binary-encounter-Bethe (BEB) theory on Hartree-Fock orbitals with an ωB97M-V threshold gives gaseous InCl2(OtBu) (name: (tert-butoxo)dichloroindium) (remark: this method missed its lab check) a maximum total electron-impact ionization cross section of 20.9 Å². HSE predicts that a F-on-O substitution in cubic O3Sc2 (μ_tot(q = +1) = 0 μB, μ_tot(q = 0) = 1 μB) (remark: from an extrapolated curve; such barriers missed their lab check, and real ones can be far lower) has a classical electron capture barrier at charge +1 from the configuration coordinate diagram of 0.13 eV and a ΔEb for e⁻ capture (Marcus), initial charge state +1 of 0.14 eV. HSE06+D3(BJ) predicts that a regular Sn-Al bond with added 2 H near the interface of amorphous Al2O3 on SnO(001) (0.7 Å from interface 1 on the SnO side) (remark: one site in one model; the passivant doesn't stay bonded at the defect; the defect moves or rebonds away from this site; not checked against measurements) has a passivation energy ΔE_pass w.r.t. molecular H2 at EF − E_VBM = Eg/2 in SnO (< 0 if exothermic) of -0.73 eV. LAK on r2SCAN geometries predicts that a Zn atom (bonded to 4 O; 3.26 Å from the defect) at interstitial H (charge +1; as a hydroxyl; nearest metals Zn at 2.5 Å, In at 2.6 Å, In at 2.7 Å, Zn at 2.9 Å and In at 3.1 Å) in amorphous oxide with a metal composition of In:Ga:Zn = 2:1:2 (remark: such values missed their lab check; a learned potential made the glass) has a ⁶⁷Zn quadrupole coupling C_Q (eQV_zz/h) of -25.3 MHz. DD-PBE0 on HSE06 geometries predicts that the complex formed by a Nb-on-Zr substitution and a La-on-Zr substitution in m-O2Zr (charge +1, spin 1/2, about C1 symmetry, nucleus: Zr with 7 O at 2.03 to 2.51 Å, 2.51 Å from the atom with the most spin) (remark: a lower, rearranged state exists; the isotropic part lacks core polarization) has a ⁹¹Zr dipolar hyperfine term T (A∥ = a_iso + 2T) of 0.78 MHz. HSE06-D3(BJ)//r2SCAN+rVV10 gives the reaction O-H* + O-SiH(NMe2)2* → (O)2SiH(NMe2)* + HNMe2 (later ligand exchange; following O-H* + SiH(NMe2)3 → O-SiH(NMe2)2* + HNMe2; the grafted Si is bonded to one O of the surface) on OH-terminated α-Al2O3(0001) with a bridging-OH coverage of 15.3 per nm² (cell cross-section 1.37 nm² parallel to the surface) (remark: not checked against measurements; other bonds change too; the by-product is still bonded) a reaction energy to the adsorbed products, before desorption of 0.18 eV and a desorption energy of the gaseous product of 0.41 eV. HSE predicts that the complex formed by an Al-on-Hf substitution and an Al-on-Hf substitution in m-HfO2 (charge -1, spin 1/2, about C1 symmetry, nucleus: O with 1 Al at 1.95 Å and 2 Hf at 2.01 to 2.03 Å, 2.54 Å from the atom with the most spin) (remark: this charge is never the stable one) has a ¹⁷O HFC principal value Aii (lowest in magnitude) of 0.04 MHz, a principal component of A(¹⁷O) with the second-largest magnitude of -0.10 MHz, a ¹⁷O HFC principal value Aii (greatest in magnitude) of -18.3 MHz and a core-polarization contribution to the ¹⁷O isotropic hyperfine coupling constant of 4.83 MHz. r²SCAN gives an ordered alloy with Pd substituting for 1 of 16 Mo atoms in Mo (Im-3m, No. 229) (neutral Mo15Pd supercell, space group Pm-3m, uniaxial tension along [100], transverse stresses relaxed) (remark: not checked against measurements; earlier instabilities weren't tested) a theoretical tensile strength, taken at the first true-stress peak of 23.4 GPa, an engineering tensile strain at peak stress of 11.2 % and an ideal tensile strength change (σ_alloy − σ_host)/σ_host of -25.8 %. HSE06 on r2SCAN geometries predicts that a Ga atom (bonded to 4 O; 2.42 Å from the defect) at interstitial H (charge +1; as a hydroxyl; nearest metals Ga at 2.4 Å, Zn at 2.4 Å, Zn at 2.5 Å, Zn at 2.9 Å and Zn at 3.0 Å) in amorphous Ga-Zn-O with Ga:Zn = 1:2 (remark: such values missed their lab check; a learned potential made the glass; includes a lasting rearrangement of the glass) has a ⁷¹Ga QCC (C_Q) of -14.9 MHz. ωB97X-D3(BJ) predicts that the reactant complex of the gas-phase protolysis Ti(CH3)Cl3 + (CH3)3CNH2 → Ti((CH3)3CNH)(CH3)Cl2 + HCl (singlet) has an interatomic distance R(Ti-Cl) for the bond cleaved during the reaction of 2.28 Å, a Ti-Cl Mayer bond order (bond broken by the reaction) of 1.01, an interatomic distance R(H-N) for the bond cleaved during the reaction of 1.02 Å, a H-N Mayer bond order (bond broken by the reaction) of 0.94, a r_Ti–N (bond formed during the reaction) of 2.22 Å and a MBO of the Ti–N bond that forms in the reaction of 0.48. rev-vdW-DF2//r2SCAN+rVV10 gives the reaction ZnEt* → Zn* + Et* (further dissociation; following ZnEt2 → ZnEt* + Et*; the grafted Zn is bonded to three Al of the surface) on pristine Al(111) surface (cell cross-section 1.10 nm² parallel to the surface) (remark: not checked against measurements) an activation energy Ea of 0.61 eV and a reverse activation energy of 0.45 eV. PBEsol ΔSCF on r2SCAN+rVV10 geometries gives an N atom (in C9H17HfN2; bonded to 2 C and Hf, and to Ti of the surface; one of 2 alike) of the adsorbed product of the step HfCp(NMe2)3 → Hf(C5H5)(NMe2)2* + NMe2* on bare TiN(100) (coverage 0.86 per nm²) (remark: not checked against measurements; the program warned about the relaxation's electronic state; the product may have lower forms; the hole is probably overscreened in this small cell) a core-level N 1s binding-energy shift (relative to N bonded to 2 C and Hf in gaseous HfCp(NMe2)3, a mean over 3 such atoms, after adding the adsorbate-free surface's work function) of -0.89 eV. r2SCAN+rVV10 predicts that the reaction Se-Se + HCl → Se-Cl + H-Se of one molecule with one Se-Se bond in a-As2Se3 (at one 2.35 Å bond picked for a low transition state and for a low product, with the attacked Se bonded to 1 Se and 1 As, and the leaving Se to 1 Se and 1 As at an angle of 92° to the bond) (remark: a learned potential made the glass; the highest of 2 saddles) has a zero-point correction to ETS, with the free gas and the empty glass as reference of -0.01 eV. TASK on r2SCAN+rVV10 geometries gives a zero-bias MIM junction of FE HfO2(111) (Pca2_1) with Ru(0001) on both sides (6 cation planes thick, hcp Ru strained to fit the film, abrupt single-domain model, polarization counted from cubic fluorite, with 1/2 O added for each outermost cation at its top interface, at the bottom electrode) (remark: the same calculation in r2SCAN+rVV10 missed its lab check; includes any change in the interface's bonding) a change in electron Schottky barrier height on polarization reversal (P away from minus toward the electrode) of -0.13 eV. HSE predicts that the complex formed by a C-site vacancy and an Al-on-Si substitution in beta-CSi (3C polytype, charge 0, spin 1/2, about Cs symmetry, nucleus: Al with 3 C at 1.96 to 1.97 Å, part of the defect, 3.1 Å from the atom with the most spin) has an aluminum-27 nuclear quadrupole coupling eQV_zz/h of 22.7 MHz, a η_EFG of 0.06, a net spin within the atom's Voronoi cell of 0.028 electrons, a spin-up minus spin-down s occupation in the atom's PAW sphere of -0.002 electrons, an atomic p spin population ρp (PAW sphere) of -0.003 electrons and a d contribution to the site's PAW-sphere spin magnetisation of 0.006 electrons. r²SCAN gives (111) cleavage with Rh replacing Ir atoms at the fracture plane in cubic Ir (Fm-3m, No. 225) (Rh coverage 3.91 atoms nm⁻² or 1 per 4 primitive 1×1 cells, no net cell charge, cleavage through a 2.22 Å interlayer gap) a rigid-body separation energy E_sep at a crack opening of 0.25 Å of 0.571 J/m^2, a rigid-body separation energy E_sep at a crack opening of 0.45 Å of 1.376 J/m^2, a rigid-body separation energy E_sep at a crack opening of 0.65 Å of 2.183 J/m^2, a rigid-body separation energy E_sep at a crack opening of 0.9 Å of 3.039 J/m^2, a rigid-body separation energy E_sep at a crack opening of 1.4 Å of 4.145 J/m^2 and a rigid-body separation energy E_sep at a crack opening of 2.2 Å of 4.842 J/m^2. TASK predicts that the H-decorated V_O near the interface between amorphous Al2O3 and the (-201) face of β-Ga2O3 (3.3 Å into β-Ga2O3 from interface 1) (remark: one site in one model; a metastable level in HSE06; the passivant doesn't stay bonded at the defect; the same calculation in HSE06 missed its lab check) has a (+3/+2) defect level above EV of β-Ga2O3 of 2.34 eV and a (+2/+1) defect level above EV of β-Ga2O3 of 0.17 eV. PBE0-D3(BJ)/SMD//B3LYP-D4 gives the aqueous cleavage of the Si-N bond of Si(NH2)F2-NHSiH3 (a cluster model of silicon nitride) by OH⁻ with N(CH3)4⁺ (3 further explicit waters, etchant at 1 mol/L, its parts already together, associative path) (remark: this method missed its lab check; the vibrations don't confirm a saddle) a ΔG_TS1 referenced to the separate reactants (Si–O bond making and H transfer, T = 25 °C) of 39.9 kJ mol⁻¹. GGA-PBEsol gives the band of the S-H stretch of weakly hydrogen-bonded SH bonded to Mo (one mode per cell) at the reacting site after the step O-MoOCl3* + H2S → O-MoOCl2(SH)* + HCl (earlier: MoOCl4 binds at O-H and loses Cl as HCl) on α-cristobalite SiO2(101) with 4.9 single silanols per nm² (1.6 nm² cell) (remark: not checked against measurements; the product may have lower forms) an infrared band strength per cell for out-of-plane polarisation of 5.2 km/mol. r2SCAN+rVV10 predicts that a single W adatom on Cu(111) under 3% of biaxial compression has a shortest adatom–Cu bond length at the global-minimum site of 2.45 Å, an elevation above the unadsorbed surface's outermost atom at the energetically lowest site of 1.96 Å, a Bader charge in the most favourable adsorption site of 0.30 e and an adatom spin moment magnitude (Hirshfeld) at the preferred adsorption site of 3.76 μB. HSE predicts that nitrogen on the oxygen site near the interface of a-HfO2 on a-In3GaZn2O8 (in the amorphous In3GaZn2O8, 0.5 Å away from interface 1) (remark: one site in one model; a metastable level; the glass itself may hold the carrier; includes a wider rearrangement of the stack; this method missed its lab check) has a (+3/+2) charge transition level above the a-In3GaZn2O8 VBM of 1.65 eV and a (+2/+1) charge transition level above the a-In3GaZn2O8 VBM of 1.54 eV. optB88-vdW//rev-vdW-DF2 gives the reaction Ru(cymene)(chd)* → Ru(chd)* + cymene* on Ru(10-15) precovered with 5.9 O per nm² (1.69 nm² cell, chd: 1,3-cyclohexadiene, cymene: p-cymene) (remark: the same calculation in rev-vdW-DF2 missed its lab check on clean surfaces' barriers; the barrier may be far too high, as the path may not begin at the reactant's lowest pose; the layer rearranges into a higher form than its reference, and a lower one may exist; the search may have missed a lower arrangement of the layer; the path may rise further; only an estimate, as no saddle converged) a transition-state energy referenced to the vapour-phase reactant of -2.65 eV. r2SCAN+rVV10 predicts that CO2 adsorbed on Si(100)-(2×1) with one NH2 and one H per dimer, all NH2 on the same side of the row (coverage 0.85 × 10¹⁴ cm⁻², molecular state) (remark: at best metastable, as a reacted form is lower in r2SCAN+rVV10) has a net Bader charge of the adsorbate of -0.03 e and an adsorption-induced vacuum level shift of 0.06 eV. r2SCAN+rVV10 predicts that the reaction SiH2Cl2(g) → SiHCl2* + H* (dissociative adsorption; SiHCl2 goes to the B atom and H to the Ge atom) at the two atoms of one dimer (bare Ge and bare B) on clean Ge(001) 2×1 (cell cross-section 2.56 nm² parallel to the surface) (remark: the saddle covers only a later part of the step) has a ΔZPE of the activation barrier, relative to the path's initial state of -0.02 eV and a ZPE(TS) − ZPE(separated reactants) of -0.01 eV. rev-vdW-DF2 gives CH3CH2I* → C2H5* + I* on Rh(111) precovered with 5.0 I/nm² (1.01 nm² of surface per periodic cell) (remark: this method missed its lab check on clean surfaces' barriers; any barrier to entering the layer is left out) a transition-state energy referenced to the vapour-phase reactant of 0.15 eV. LAK on r2SCAN geometries predicts that an O atom (bonded to 1 In and 3 Zn; 3.43 Å from the defect) at an O vacancy holding one H (charge +1; as H on metal; the missing O was bonded to 1 In and 2 Zn; nearest metals Zn at 1.9 Å, Zn at 2.0 Å, In at 2.3 Å, Zn at 2.8 Å and Zn at 3.1 Å) in amorphous oxide with a metal composition of In:Ga:Zn = 5:1:6 (remark: such values missed their lab check; a learned potential made the glass; includes a lasting rearrangement of the glass) has a ¹⁷O quadrupolar coupling constant C_Q of 1.92 MHz. r2SCAN+rVV10 gives antipolar orthorhombic (Pbca) HfO2 with Al on 6.25% of the cation sites and W on 3.12% of the cation sites (stress-free, one quasi-random Hf29Al2WO64 cell) an ECN(O) of 3.4 and an average bond length of O of 2.109 Å. PBE0-D3(BJ)/SMD//B3LYP-D4 predicts that the aqueous cleavage of the Si-O bond of Si(OH)3-OPO(OH)2 (a cluster model of phosphosilicate glass) by HO2⁻ (keeping its O-O bond) (3 additional explicit water molecules, 1 M etchant, associative mechanism) (remark: this method missed its lab check) has a ΔG‡ at 25 °C (maximum rise in G from the reactants or any prior minimum) of 65.5 kJ mol⁻¹ and a log10 of the Eyring rate constant per bond (s⁻¹) at 25 °C and 1 M etchant of 1.3. transition-state theory on rev-vdW-DF2//r2SCAN+rVV10 predicts that the ligand transfer F* + Ga(CH3)3 → CH3* + GaF(CH3)2, which hands CH3 to a top La atom (originally bonded to 9 F) on (0001) LaF3 surface (simulation cell with a 1.33 nm² cross-section parallel to the surface) (remark: r2SCAN+rVV10 missed its lab check on barriers; a higher saddle may lie on the way; a lower path may exist; the products lie above the transition state) has a base-10 logarithm of the forward rate per unoccupied site in s⁻¹, from the gas at 1 Torr, 150 °C of -12.2, a base-10 logarithm of the forward rate per unoccupied site in s⁻¹, from the gas at 1 Torr, 250 °C of -10.0, a base-10 logarithm of the forward rate per unoccupied site in s⁻¹, from the gas at 1 Torr, 350 °C of -8.5, a log10 of the rate coefficient in s⁻¹ for crossing the activation barrier from the adsorbed state, 150 °C of -7.7, a log10 of the rate coefficient in s⁻¹ for crossing the activation barrier from the adsorbed state, 250 °C of -3.9 and a log10 of the rate coefficient in s⁻¹ for crossing the activation barrier from the adsorbed state, 350 °C of -1.4. HSE gives a W-on-Hf substitution in ordered Hf0.5Zr0.5O2 (Pc, No. 7) (polar orthorhombic phase, Hf and Zr in alternate (001) planes, charge -2, spin 1, about C1 symmetry, nucleus: O with 1 Hf at 2.10 Å, 1 W at 2.10 Å and 2 Zr at 2.14 to 2.20 Å, 2.1 Å from the atom with the most spin) (remark: this charge is never the stable one) a ¹⁷O HFC principal value Aii (lowest in magnitude) of -0.70 MHz, a principal component of A(¹⁷O) with the second-largest magnitude of -1.68 MHz, a ¹⁷O HFC principal value Aii (greatest in magnitude) of 5.94 MHz and a core-polarization contribution to the ¹⁷O isotropic hyperfine coupling constant of 0.81 MHz. GGA-PBEsol gives rhenium cluster (n = 6) on a bare MgO(100) substrate (best structure from the search, no reaction with the substrate) (remark: the same calculation in r2SCAN+rVV10 missed its lab check) an energy gain per atom on clustering of isolated adatoms (positive if clustering is favorable) of 4.39 eV, an energy required to detach a single atom from the cluster onto the bare surface as an isolated adatom of 6.94 eV, a formation energy per atom relative to the bulk metal of 3.16 eV, a per-atom atomisation energy of the adsorbed cluster into gas-phase atoms, leaving the clean slab of 5.63 eV, an energy cost of dividing into two surface-bound clusters with 4 and 2 atoms of 7.64 eV and an energy cost of dividing into two surface-bound clusters with 3 and 3 atoms of 9.05 eV. r²SCAN predicts that an O atom (bonded to 3 Ga at 1.83 to 1.99 Å) in amorphous Ga2O3 (quenched structure 7, no defects) (remark: such values missed their lab check; a learned potential made the glass) has a ¹⁷O quadrupolar coupling constant C_Q of 6.04 MHz and a quadrupolar asymmetry of 0.25.